{"compound": "Ti₅MoSb₂", "space_group": "P4̄m2, no. 115", "method": "PET-OMat-S (machine-learned potential)", "E_f [eV atom⁻¹]": -0.38}
{"compound": "Rb₃TlCl₄", "space_group": "I4/mmm, no. 139", "method": "PET-OMat-S+D3(BJ) (machine-learned potential)", "E_f [eV atom⁻¹]": -1.96}
{"compound": "Sc3Hf2ZrNi6", "space_group": "C2/m", "method": "r²SCAN", "E_f [eV atom⁻¹]": -0.43}
{"compound": "Ta₄GeSi₇", "space_group": "P4mm, no. 99", "method": "GGA-PBEsol", "E_f [eV atom⁻¹]": -0.47}
{"compound": "RbLiS", "space_group": "F4̄3m, no. 216", "method": "GGA-PBEsol", "E_f [eV atom⁻¹]": -0.88}
{"compound": "Lu₂N", "space_group": "R3̄m, no. 166", "method": "mBEEF", "E_f [eV atom⁻¹]": -1.17}
{"compound": "LaAg₄Zn₂", "space_group": "I4/mmm, no. 139", "method": "r2SCAN+D3(BJ)-ATM+SOC", "E_f [eV atom⁻¹]": -0.19}
{"compound": "ZnAsP", "space_group": "I212121", "method": "r2SCAN+SOC", "E_f [eV atom⁻¹]": -0.17}
{"compound": "Fe₂Zn₃", "space_group": "P3̄m1, no. 164", "method": "r²SCAN", "E_f [eV atom⁻¹]": 0.20}
{"compound": "Sn₂STe₃", "space_group": "Cm, no. 8", "method": "rVV10", "E_f [eV atom⁻¹]": -0.10}
{"compound": "Li₃TaSe₄", "space_group": "P4̄3m, no. 215", "method": "GGA-PBEsol", "E_f [eV atom⁻¹]": -0.97}
{"compound": "ScNb₂B₆", "space_group": "P6/mmm, no. 191", "method": "RPA@r2SCAN", "E_f [eV atom⁻¹]": -0.88}
{"compound": "Bi₈Te₃S₉", "space_group": "Pm, no. 6", "method": "HSE06+D3(BJ)", "E_f [eV atom⁻¹]": -0.43}
{"compound": "Ca₂IrCuC", "space_group": "P4/mmm, no. 123", "method": "HSE", "E_f [eV atom⁻¹]": -0.20}
{"compound": "NaCu₃Se₂", "space_group": "P3̄m1, no. 164", "method": "GGA-PBEsol", "E_f [eV atom⁻¹]": -0.28}
{"compound": "Zr₂CoAl₈", "space_group": "P4/mmm, no. 123", "method": "OFR2", "E_f [eV atom⁻¹]": -0.51}